Calculated properties

Task: estimate the r2SCAN result for CdCu2SiSeS3 in Cm, #8.
Answer: volumetric mass density 4.64 g/cm3, formation energy with respect to competing phases 14 meV per atom and cohesive energy (E_coh) 3.70 eV/atom

Q: What does r2SCAN give for BaSi7P10 in P1?
A: The volumetric mass density is 2.88 g/cm3, the formation energy with respect to competing phases is -41 meV per atom and the cohesive energy (E_coh) is 4.19 eV/atom.

Task: estimate the r2SCAN result for Ca2Pd2Pb in Immm (no spin).
Answer: volumetric mass density 7.08 g/cm3, cohesive energy (E_coh) 3.75 eV/atom and DOS at EF 0.455 per eV per atom

Q: What does r2SCAN give for MgAlO5P in P2_1/c, #14?
A: The volumetric mass density is 2.72 g/cm3, the formation energy with respect to competing phases is 0 meV per atom and the cohesive energy (E_coh) is 5.81 eV/atom.
In the lab, MgAlO5P (α, monoclinic) shows a density of 2.708 g/cm³ (298 K, calculated from X-ray cell).

Task: estimate the r2SCAN result for CsAu3In4 in Pnma (no spin).
Answer: volumetric mass density 8.27 g/cm3, cohesive energy (E_coh) 2.82 eV/atom and DOS at EF 0.387 per eV per atom

Task: estimate the PBEsol result for Co2MgLa2 in Cmmm, #65.
Answer: volumetric mass density 6.07 g/cm3, formation energy with respect to competing phases 34 meV per atom and DOS at EF 0.98 per eV per atom

Q: What does r2SCAN give for wolframite-type ScTaO4 in P2/c?
A: The volumetric mass density is 6.89 g/cm3, the formation energy with respect to competing phases is -71 meV per atom and the cohesive energy (E_coh) is 7.37 eV/atom.

Q: What does r2SCAN+rVV10 give for L12 Ir3Sc in Pm-3m, #221?
A: The volumetric mass density is 17.32 g/cm3, the formation energy with respect to competing phases is -1 meV per atom, the cohesive energy (E_coh) is 7.40 eV/atom and the DOS at EF is 1.06 per eV per atom.